one boron atom introduced into the amorphous Ta2N structure, avg. over cells, site of lowest energy / DFT (r2SCAN) (remark: a learned potential made the glass) / distance from B to the nearest host atom: 2.24 Å / coordination number of B: 6.7
one boron atom introduced into the amorphous MoN structure, avg. over cells, site of lowest energy / DFT (r2SCAN) (remark: a learned potential made the glass) / distance from B to the nearest host atom: 1.44 Å / coordination number of B: 6.7